the reaction CH3C(CH)NC(CH3)N* → CH3C(CH)N* + CH3CN* on Al/Ni-terminated NiAl(110) | harmonic transition-state theory on rev-vdW-DF2 (remark: this method missed its lab check on barriers) | log10 of the forward rate constant in s⁻¹ at 200 °C -0.4 | log10 of the forward rate constant in s⁻¹ at 300 °C 2.0 | log10 of the forward rate constant in s⁻¹ at 400 °C 3.7 | log10 of the reverse rate constant in s⁻¹ at 300 °C, per site at unit coverages 3.5
Al(CH3)3F* → Al(CH3)3* + F* on Mo(321) | harmonic transition-state theory on r2SCAN+rVV10//rev-vdW-DF2 (remark: the same calculation in rev-vdW-DF2 missed its lab check on barriers; a bond is so stretched that an adsorbate may be little more than its pieces; only an estimate, as no saddle converged) | log10 of the forward rate constant in s⁻¹ at 200 °C 9.5 | log10 of the forward rate constant in s⁻¹ at 300 °C 10.2 | log10 of the forward rate constant in s⁻¹ at 400 °C 10.7
NH2N* → NH2* + N* on Cu(111) | harmonic transition-state theory on rev-vdW-DF2 (remark: this method missed its lab check on barriers) | log10 of the forward rate constant in s⁻¹ at 200 °C -0.5 | log10 of the forward rate constant in s⁻¹ at 300 °C 1.8 | log10 of the forward rate constant in s⁻¹ at 400 °C 3.4 | log10 of the reverse rate constant in s⁻¹ at 300 °C, per site at unit coverages 2.7
MoOCl4_ads → MoCl4_ads + O_ads on silicon-terminated tetragonal MoSi2(112) | harmonic transition-state theory on optB88-vdW//rev-vdW-DF2 (remark: the same calculation in rev-vdW-DF2 missed its lab check on barriers; the surface itself rearranges; an earlier saddle may be higher; it probably has a faster way to split; only an estimate, as no saddle converged; further bonds break past the saddle) | log10 of the forward rate constant in s⁻¹ at 200 °C 10.5 | log10 of the forward rate constant in s⁻¹ at 300 °C 10.8 | log10 of the forward rate constant in s⁻¹ at 400 °C 11.0 | log10 of the reverse rate constant in s⁻¹ at 300 °C, per site at unit coverages 7.4 | log10 γ at 300 °C, γ = reaction probability per gas-surface collision 0.0
fragmentation of surface-bound SiCl2N(CH3)2 into N(CH3)2 and SiCl2 adsorbates on ZrSi2(021) (Si as the terminating layer, unit cell edges c < a < b) | harmonic transition-state theory on r2SCAN+rVV10//rev-vdW-DF2 (remark: the same calculation in rev-vdW-DF2 missed its lab check on barriers) | log10 of the forward rate constant in s⁻¹ at 200 °C 4.8 | log10 of the forward rate constant in s⁻¹ at 300 °C 6.1 | log10 of the forward rate constant in s⁻¹ at 400 °C 7.0 | log10 of the reverse rate constant in s⁻¹ at 300 °C, per site at unit coverages 1.7
CH3C(CH)CH2* → CH2C(CH)CH2* + H* on Ru(10-15) | harmonic transition-state theory on RPBE//rev-vdW-DF2 | log10 of the forward rate constant in s⁻¹ at 200 °C 10.2 | log10 of the forward rate constant in s⁻¹ at 300 °C 10.6 | log10 of the forward rate constant in s⁻¹ at 400 °C 10.9 | log10 of the reverse rate constant in s⁻¹ at 300 °C, per site at unit coverages 6.6
the reaction SiClF* → SiF* + Cl* on Si-terminated PtSi(011) (axes b < a < c) | harmonic transition-state theory on optB88-vdW//rev-vdW-DF2 (remark: the same calculation in rev-vdW-DF2 missed its lab check on barriers) | log10 of the forward rate constant in s⁻¹ at 200 °C 7.5 | log10 of the forward rate constant in s⁻¹ at 300 °C 8.4 | log10 of the forward rate constant in s⁻¹ at 400 °C 9.0 | log10 of the reverse rate constant in s⁻¹ at 300 °C, per site at unit coverages 5.4
δ-Ni2Si(100) (axes b < a < c), Ni-terminated: cyclo[C(CH2CH3)(SiCl2)CHCHCHCH]* → cyclo[C(CH2CH3)(SiCl)CHCHCHCH]* + Cl* | harmonic transition-state theory on r2SCAN+rVV10//rev-vdW-DF2 (remark: the same calculation in rev-vdW-DF2 missed its lab check on barriers) | log10 of the forward rate constant in s⁻¹ at 200 °C 9.2 | log10 of the forward rate constant in s⁻¹ at 300 °C 9.8 | log10 of the forward rate constant in s⁻¹ at 400 °C 10.3 | log10 of the reverse rate constant in s⁻¹ at 300 °C, per site at unit coverages 9.1
the reaction Ir(cyclo[C(CHCH3)CHCHCHCH])(cod)* → Ir(cod)* + cyclo[C(CHCH3)CHCHCHCH]* on Ir(111), cod: 1,5-cyclooctadiene | harmonic transition-state theory on r2SCAN+rVV10//rev-vdW-DF2 (remark: the same calculation in rev-vdW-DF2 missed its lab check on barriers) | log10 of the forward rate constant in s⁻¹ at 200 °C 9.2 | log10 of the forward rate constant in s⁻¹ at 300 °C 10.0 | log10 of the forward rate constant in s⁻¹ at 400 °C 10.5 | log10 of the reverse rate constant in s⁻¹ at 300 °C, per site at unit coverages 4.1
the reaction SiH2Cl2* → SiHCl2* + H* on Si-terminated C49-TiSi2(021) (axes a < c < b) | harmonic transition-state theory on rev-vdW-DF2 (remark: this method missed its lab check on barriers; no saddle was found on the path) | log10 of the forward rate constant in s⁻¹ at 200 °C 12.2 | log10 of the forward rate constant in s⁻¹ at 300 °C 12.4 | log10 of the forward rate constant in s⁻¹ at 400 °C 12.4 | log10 of the reverse rate constant in s⁻¹ at 300 °C, per site at unit coverages 4.2 | log10 γ at 300 °C, γ = reaction probability per gas-surface collision -0.9
reaction cyclo[C(CHCH)CCCHCH]* → cyclo[C(CH)CCCHCH]* + CH* on Si-terminated NiSi2(111) | harmonic transition-state theory on optB88-vdW//rev-vdW-DF2 (remark: the same calculation in rev-vdW-DF2 missed its lab check on barriers; the surface itself rearranges) | log10 of the forward rate constant in s⁻¹ at 200 °C -6.4 | log10 of the forward rate constant in s⁻¹ at 300 °C -3.2 | log10 of the forward rate constant in s⁻¹ at 400 °C -0.9 | log10 of the reverse rate constant in s⁻¹ at 300 °C, per site at unit coverages 9.2
reaction SiN* → N* + Si* on Si-terminated MnP-type RhSi(011) (axes b < a < c) | harmonic transition-state theory on optB88-vdW//rev-vdW-DF2 (remark: the same calculation in rev-vdW-DF2 missed its lab check on barriers) | log10 of the forward rate constant in s⁻¹ at 200 °C -0.2 | log10 of the forward rate constant in s⁻¹ at 300 °C 2.1 | log10 of the forward rate constant in s⁻¹ at 400 °C 3.7 | log10 of the reverse rate constant in s⁻¹ at 300 °C, per site at unit coverages 8.7
SiF2CH3(a) → SiFCH3(a) + F(a) on the Si-terminated (10-12) face of NbSi2 | harmonic transition-state theory on rev-vdW-DF2 (remark: this method missed its lab check on barriers) | log10 of the forward rate constant in s⁻¹ at 200 °C 8.7 | log10 of the forward rate constant in s⁻¹ at 300 °C 9.4 | log10 of the forward rate constant in s⁻¹ at 400 °C 9.9 | log10 of the reverse rate constant in s⁻¹ at 300 °C, per site at unit coverages 11.3
breakdown of CNH2 already adsorbed on rhodium (111) into NH2* and adsorbed C | harmonic transition-state theory on optB88-vdW//rev-vdW-DF2 (remark: the same calculation in rev-vdW-DF2 missed its lab check on barriers) | log10 of the forward rate constant in s⁻¹ at 200 °C -6.4 | log10 of the forward rate constant in s⁻¹ at 300 °C -3.2 | log10 of the forward rate constant in s⁻¹ at 400 °C -0.9 | log10 of the reverse rate constant in s⁻¹ at 300 °C, per site at unit coverages 1.1
surface reaction NH(ads) → H(ads) + N(ads) on Co/Si-terminated CoSi(100) | harmonic transition-state theory on rev-vdW-DF2 (remark: this method missed its lab check on barriers) | log10 of the forward rate constant in s⁻¹ at 200 °C -0.2 | log10 of the forward rate constant in s⁻¹ at 300 °C 2.2 | log10 of the forward rate constant in s⁻¹ at 400 °C 3.9 | log10 of the reverse rate constant in s⁻¹ at 300 °C, per site at unit coverages 6.9
Cl loss from adsorbed Mo(NH2)Cl3 to give Mo(NH2)Cl2* and Cl* on β-Mo2N(001) with Mo/N termination | harmonic transition-state theory on RPBE//rev-vdW-DF2 | log10 of the forward rate constant in s⁻¹ at 200 °C 7.3 | log10 of the forward rate constant in s⁻¹ at 300 °C 8.3 | log10 of the forward rate constant in s⁻¹ at 400 °C 9.0 | log10 of the reverse rate constant in s⁻¹ at 300 °C, per site at unit coverages 9.1
the reaction Ti(CH3CH(CH3)O)4(NH3)* → Ti(CH3CH(CH3)O)4* + NH3* on N/Ti-terminated TiN(100) | harmonic transition-state theory on optB88-vdW//rev-vdW-DF2 (remark: the same calculation in rev-vdW-DF2 missed its lab check on barriers; no saddle was found on the path) | log10 of the forward rate constant in s⁻¹ at 200 °C 12.9 | log10 of the forward rate constant in s⁻¹ at 300 °C 13.1 | log10 of the forward rate constant in s⁻¹ at 400 °C 13.1 | log10 of the reverse rate constant in s⁻¹ at 300 °C, per site at unit coverages 8.8
CH2N(a) → HCN(a) + H(a) on the Al-terminated (110) face of Al3Ta | harmonic transition-state theory on optB88-vdW//rev-vdW-DF2 (remark: the same calculation in rev-vdW-DF2 missed its lab check on barriers) | log10 of the forward rate constant in s⁻¹ at 200 °C -1.8 | log10 of the forward rate constant in s⁻¹ at 300 °C 0.9 | log10 of the forward rate constant in s⁻¹ at 400 °C 2.8
PO* → O* + P* on Al-terminated γ-TiAl(110) | harmonic transition-state theory on RPBE//rev-vdW-DF2 | log10 of the forward rate constant in s⁻¹ at 200 °C 12.7 | log10 of the forward rate constant in s⁻¹ at 300 °C 12.7 | log10 of the forward rate constant in s⁻¹ at 400 °C 12.7 | log10 of the reverse rate constant in s⁻¹ at 300 °C, per site at unit coverages -4.5
the reaction CH3OH* → CH2OH* + H* on Al/Co-terminated CoAl(110) | harmonic transition-state theory on RPBE//rev-vdW-DF2 | log10 of the forward rate constant in s⁻¹ at 200 °C 3.8 | log10 of the forward rate constant in s⁻¹ at 300 °C 5.2 | log10 of the forward rate constant in s⁻¹ at 400 °C 6.1 | log10 of the reverse rate constant in s⁻¹ at 300 °C, per site at unit coverages 4.4 | log10 γ at 300 °C, γ = reaction probability per gas-surface collision -10.0
acetylacetonate detachment step Al(C5H7O2)Cl* → AlCl* + C5H7O2* on IrAl(110) (Al/Ir-terminated), acac: acetylacetonate | harmonic transition-state theory on optB88-vdW//rev-vdW-DF2 (remark: the same calculation in rev-vdW-DF2 missed its lab check on barriers; DFT didn't follow the whole path) | log10 of the forward rate constant in s⁻¹ at 200 °C -1.1 | log10 of the forward rate constant in s⁻¹ at 300 °C 1.6 | log10 of the forward rate constant in s⁻¹ at 400 °C 3.5 | log10 of the reverse rate constant in s⁻¹ at 300 °C, per site at unit coverages 8.9
reaction Al(CH3CH(CH2)CH3)(N(CH3)2)* → Al(N(CH3)2)* + CH3CH(CH2)CH3* on Al/Sc-terminated Al3Sc(111) | harmonic transition-state theory on rev-vdW-DF2 (remark: this method missed its lab check on barriers; the barrier may be too low, as DFT didn't follow the whole path) | log10 of the forward rate constant in s⁻¹ at 200 °C -2.1 | log10 of the forward rate constant in s⁻¹ at 300 °C 0.4 | log10 of the forward rate constant in s⁻¹ at 400 °C 2.2 | log10 of the reverse rate constant in s⁻¹ at 300 °C, per site at unit coverages 4.9
*CH2NH2 → *CHNH2 + *H on the Al/Rh-terminated RhAl(110) facet | harmonic transition-state theory on optB88-vdW//rev-vdW-DF2 (remark: the same calculation in rev-vdW-DF2 missed its lab check on barriers) | log10 of the forward rate constant in s⁻¹ at 200 °C 6.3 | log10 of the forward rate constant in s⁻¹ at 300 °C 7.4 | log10 of the forward rate constant in s⁻¹ at 400 °C 8.2 | log10 of the reverse rate constant in s⁻¹ at 300 °C, per site at unit coverages 6.7
the reaction W((CH3)3CN)(N(CH3)2)* → W(N(CH3)2)* + (CH3)3CN* on W(110) | harmonic transition-state theory on rev-vdW-DF2 (remark: this method missed its lab check on barriers; an earlier saddle may be higher; the saddle is mainly another motion than the bond's breaking) | log10 of the forward rate constant in s⁻¹ at 200 °C 6.5 | log10 of the forward rate constant in s⁻¹ at 300 °C 7.6 | log10 of the forward rate constant in s⁻¹ at 400 °C 8.3 | log10 of the reverse rate constant in s⁻¹ at 300 °C, per site at unit coverages 8.4